Zr substituting for Al at the Σ5 (210)[001] symmetric tilt grain boundary in CsCl-type NiAl, 88-site bicrystal, 5.7 Å wide at its narrowest, GBs every 14 Å, one Zr atom per 0.37 nm² of GB, strained along the GB normal at 0 K with lateral lattice constants fixed, ε = 0 at the pristine bicrystal length, positive = tensile by r²SCAN -> normal stress under 14.25% tensile strain 17.1 GPa, normal stress under 18% tensile strain 13.0 GPa
AlN(0001), with three F for every four top Al atoms, etch step *AlF + HCl(g) → *AlF-Cl + H (on 1 N), where Cl is shared with Al (HCl splitting its H-Cl bond), at a site with one Al that starts bonded to F at 1.67, N at 1.91, N at 1.93 and N at 1.93 Å, 1.00 nm² cell by rev-vdW-DF2//r²SCAN+rVV10 (remark: not checked against measurements; other bonds change too; the polar slab has an unscreened field; the product isn't quite the equation's) -> reaction energy from separated reactants to product -0.56 eV